According to r²SCAN-L, trigonal AlCNSi (space group P3m1, no. 156) (element: C) has an absolute isotropic shielding of ¹³C averaged over sites of 141.7 ppm and a ¹³C chemical shielding spread among crystallographic sites of 0 ppm. At the r²SCAN-L level, trigonal Al2CS (space group P-3m1, no. 164) (element: C) shows an absolute isotropic shielding of ¹³C averaged over sites of 137.7 ppm and a ¹³C chemical shielding spread among crystallographic sites of 0 ppm.